Within r2SCAN on r2SCAN+rVV10 geometries, an isolated slab with 6 metal-atom layers built from bulk antipolar Pbca HfO2 in the (010) orientation (indexed on a 10.0 × 5.2 × 5.0 Å cell, with 2 × (O replaced by NH) on each face per 50 Å² cell) (remark: not checked against measurements; sensitive to the arrangement of H) is found to have a magnitude of the difference between its faces' vacuum levels of 0.00 eV.
Within r2SCAN+rVV10, an isolated slab with 6 metal-atom layers built from bulk antipolar Pbca Hf0.5Zr0.5O2 in the (100) orientation (indexed on a 10.0 × 5.2 × 5.1 Å cell, Hf and Zr in alternate planes, with 3 H2O taken up on each face per 27 Å² cell) (remark: not checked against measurements; some molecules are loosely bound and turn easily; sensitive to the arrangement of H) is found to have a magnitude of the difference between its faces' vacuum levels of 0.00 eV.
Within LDA on r2SCAN+rVV10 geometries, a free-standing La2O3 (10-11) thin film of 6 cation layers (hexagonal, P-3m1) (indexed on a 3.9 × 3.9 × 6.1 Å cell, 2×1 cell, with 5 H2O taken up on each face per 55 Å² cell) (remark: not checked against measurements; sensitive to the arrangement of H) is found to have a magnitude of the difference between its faces' vacuum levels of 0.01 eV.